According to HSE06, KNaPuCl6 [Cm] (remark: doubtful: it includes the strain energy of another functional's geometry) has an energy of mixing from K2PuCl6 and Na2PuCl6 in the C2/m structure of 10.85 meV/atom.
At the PET-OMat-S (machine-learned potential) level, Cu7Ag2 [P-31m] shows a formation energy of 0.08 eV/atom.
According to r2SCAN, CrLa2O6 [C2/c] has a formation energy of -3.04 eV/atom.
According to SevenNet-0 (machine-learned potential), a Ge_Ga center (site 2 of 5) in AlGa5AsSb5 [P3m1] (1 in 15) has a substitution energy of 0.57 eV.
At the PBEsol level, the (10-10) facet of C14 Os2Ce [P6_3/mmc] (9.2 Å film) shows a surface energy of 2.30 J/m2.
According to PET-OMat-S (machine-learned potential), ordered Hf0.2Zr0.8C [I4/mmm] has a lowest optical phonon at the zone centre (negative if imaginary) of 102.5 cm⁻¹.
According to PET-MAD-S 1.6 (machine-learned potential), the (010) surface of La3Al3Si [Imm2] (8.8 Å film) has a surface energy of 1.19 J/m2.
According to HSE06, a slab cut parallel to the (110) plane of Al2CoIr (about 10 Å thick, with Si for the outermost Al) has a theoretical band gap of 0.00 eV.